Calculated properties

ordered Mg0.25Cd0.25Zn0.5O (Pmm2, No. 25) by LDA => lowest optical phonon frequency at Γ (imaginary shown as negative) 70.07 cm^-1
Pt (Fm-3m) by vdW-DF-cx => average DOS within approximately ±0.2 eV of the Fermi level 1.823 states/eV per atom, mean magnitude of the group velocity on the Fermi surface 4.195 10⁵ m/s, VRH shear modulus G 56.26 GPa, VRH-averaged elastic modulus E 158.1 GPa, C11 323.3 GPa, C12 254.9 GPa; vs experimental value: shear modulus 61 GPa (fcc, commercial purity), Young's modulus 171 GPa (fcc, 293 K, static), C11 347 GPa (cubic, single crystal, 298 K), C12 250.7 GPa (fcc, 298 K)